[rev-vdW-DF2 on r²SCAN+rVV10 geometries] amorphous HfSiO4, reaction Hf-O + H2S → Hf-SH + H-O of one molecule with one Hf-O bond, at one 2.02 Å bond picked as typical, with the attacked Hf bonded to 6 O, and the leaving O to 3 Hf at angles of 113° and 147° to the bond (remark: barely checked against measurements; a learned potential made the glass; other bonds change too; probably about 0.2 eV too low, to judge by coupled cluster on molecules; the search is unsure in glasses with a metal; includes the molecule's move from another atom, where it may react more easily; the attacked bond doesn't fully break): transition-state energy above the molecule's lowest state beside the bond = 0.96 eV
[PBEsol on HSE06 geometries] GaN, substitutional Mg impurity at the Ga site paired with a substitutional Mn impurity at the Ga site (MgGa–MnGa), charge +1, spin 1, about Cs symmetry, nucleus: Mn with 4 N at 1.76 to 1.82 Å, part of the defect and with the most spin (remark: transition-metal guests' couplings missed their lab check; the orbital term is left out, and may be large): isotropic hyperfine constant a of ⁵⁵Mn = -83.9 MHz, uniaxial hyperfine parameter b of manganese-55 (defined by A∥ = a + 2b) = 11.5 MHz
[LC-ωPBE] Si dangling bond (three Si back bonds) near the interface of HfO2/SiO2/Si(001), 0.6 Å into the Si from interface 4, the lower (001) face of Si against SiO2, total charge 0, reaction: Si• + HF → Si-F + H (remark: one path at one site in one model; not checked against measurements): ΔE_rxn (separated reactants → separated products) = 0.44 eV
[rev-vdW-DF2//r²SCAN+rVV10] hydrogen-passivated Si0.5Ge0.5(100)-2×1 surface with a single H bonded to every dimer atom, etch step (*Ge)(*Si)(*SiH)GeH + HCl(g) → (*Ge)(*SiH)GeHCl + *SiH (HCl breaking the Ge-Si back bond), at the reacting Ge, whose initial neighbours H, Si, Si and Ge sit at 1.54, 2.40, 2.46 and 2.44 Å, with cleavage of the 2.40 Å bond, lateral cell area 1.22 nm² (remark: not checked against measurements; one random arrangement of the alloy): pre-reaction adsorption energy (negative = favorable) = -0.18 eV, reaction energy ΔEr (product relative to isolated reactants) = 0.00 eV